Calculated properties

r²SCAN predicts that ZnGaON in No. 156 has a magnetic moment of 0.00 μB per atom.
HSE predicts that KBC$_{5}$ in No. 25 has a magnetic moment of 0.00 μB per atom.
r²SCANh gives Na3AgAu2Se3 in Pnma a magnetic moment of 0.00 μB per atom.
r²SCAN gives strontium peroxide in No. 139 a magnetic moment of 0.00 μB per atom.